Computed values

NiAs-type NbS, Te_{S} center, 1 in 18
functional: optB88-vdW
remark: doubtful: it includes the strain energy of another functional's geometry
substitutional energy: 2.55 eV

LiH2AsOF6 (Imma), Mg substituting for Li, 1 in 4
functional: PBEsol
net spin magnetization integrated over the cell: 1 μB
largest on-site spin moment: 0.237 μB

GdPtSi(110) slab (I41md, #109), 7.2 Å film
functional: PBEsol
nearest-neighbor distance averaged over all atoms: 2.547 Å
slab thickness between the outermost nuclei: 5.737 Å
closest atom–atom distance: 2.325 Å

TaNbMoCr (F-43m), V substituting for Mo, 1 in 8
functional: HSE06
DOS within ~0.4 eV of EF: 0.801 states/eV per atom

rock-salt NaCl(001) slab (Fm-3m, #225), 5.6 Å film
functional: r2SCAN
E_vac − E_VBM: 7.18 eV
measured: NaCl (Fm-3m): ionisation energy 8.54 eV (photoelectric threshold)

Cd2Zn4S3Se3 (Pm, #6), Au_{Zn} center (site 1 of 4), 1 in 8
functional: HSE06
remark: doubtful: it includes the strain energy of another functional's geometry
substitutional energy: 2.88 eV

Mg2YPd (Cmcm), Cu substituting for Pd, 1 in 6
functional: r2SCAN
DOS within ~0.4 eV of EF: 0.531 states/eV per atom

L12 VCo3, Cr_{V} center, 1 in 8
functional: BLYP
DOS within ~0.4 eV of EF: 1.003 states/eV per atom

NiCl2 (P63mc, #186), 2D slab, 3 layers
functional: r2SCAN+rVV10
cleavage energy: 0.25 J m⁻²

Ti3Pd2Al2 (R-3m, #166)
functional: r2SCAN+D3(BJ)-ATM
DOS within ~0.4 eV of EF: 0.518 states/eV per atom
spin polarisation near the Fermi level: 25.11 %
largest on-site spin moment: 1.293 μB

Fe2Ir3Zn (P4/mmm, #123)
functional: PET-OMat-S (machine-learned potential)
V/N: 13.1 Å³ per atom

TaMo7(10-10) slab (R-3m, #166), 6.4 Å film
functional: r2SCAN
nearest-neighbor distance averaged over all atoms: 2.613 Å
slab thickness between the outermost nuclei: 5.038 Å
closest atom–atom distance: 2.525 Å

MgPd5Te (P4/mmm), Se substituting for Te, 1 in 4
functional: HSE06
substitutional energy: 0.47 eV

Mg3N2 (R-3c), (11-20) surface, 8.1 Å film
functional: BEEF-vdW
remark: doubtful: it includes the strain energy of another functional's geometry
surface energy: 1.57 J m⁻²

Ga6P2As3Sb (Pmm2, #25), Va_{Ga}^{0} center (site 3 of 4), 24-atom cell, from the pure elements
functional: r2SCAN+SOC
remark: doubtful: it includes the strain energy of another functional's geometry
defect formation enthalpy ΔHf: 3.79 eV

Ca8Sb5Te (I-4, #82), As_{Sb} center (site 1 of 2), 1 in 10
functional: PBEsol
DOS within ~0.4 eV of EF: 0.456 states/eV per atom

Zr3SiO (Cmcm)
functional: HSE06
ΔHf: -1.61 eV per atom

L12 NbRu3, Ir_{Nb} center, 1 in 8
functional: OFR2
DOS within ~0.4 eV of EF: 1.058 states/eV per atom

La2NiGa6(110) slab (Fm-3m, #225), 6.2 Å film
functional: LDA
workfunction: 4.04 eV

TaAs (I41md), Cd substituting for Ta, 1 in 18
functional: r2SCAN+rVV10
substitutional energy: 3.46 eV

K2PdF4 (C2/m, #12)
functional: HSE06
V/N: 18.1 Å³ per atom

Nb4W3(010) slab (Cm, #8), 6.4 Å film
functional: PBEsol
DOS within ~0.2 eV of EF: 1.184 states/eV per atom

Rb2Mn3O4 (P-1, #2)
functional: HSE06
remark: not the ground state
a: 6.009 Å
b: 6.683 Å
lattice parameter c: 8.533 Å

Ti2HfMoC4(010) slab (C2/m, #12), 7.7 Å film
functional: HSE06
calculated VBM–CBM gap: 0.00 eV

Co2PtPd(110) slab (P4/mmm, #123), 3.7 Å film
functional: HSE06
remark: doubtful: the cells may be in different spin or electronic states, so their differences needn't come from the stated change
net spin moment: 1.36 μ_B/atom

Ti3VGe4Si4 (C2, #5), Va_{Ge}^{0} center (next to 3 Ge, 2 Si, 2 Ti and 3 V), 36-atom cell
functional: HSE12
DOS within ~0.4 eV of EF: 0.289 states/eV per atom

B4AlSb2PAs2 (Imm2)
functional: r2SCAN
calculated VBM–CBM gap: 0.83 eV

Mg3Y2Au4, slab model of the (10-10) surface, about 8 Å thick (on the ordered crystal's own axes)
functional: PBEsol
DOS within ~0.2 eV of EF: 0.521 states/eV per atom

gamma-Y2Si2O7, B_{Si} center, 1 in 8
functional: r2SCAN
substitutional energy: 4.49 eV

MgMnF4(010) slab (C2/c, #15), 10.8 Å film
functional: HISS
calculated VBM–CBM gap: 6.33 eV

LaBi3In4O12 (Pm, #6)
functional: r2SCAN
excess enthalpy over a mechanical mixture of Pnma LaInO3 and Pnma BiInO3: 2.295 meV/atom

La2PdIn2(110) slab (C2/m, #12), 11.2 Å film
functional: optPBE-vdW
DOS within ~0.2 eV of EF: 0.913 states/eV per atom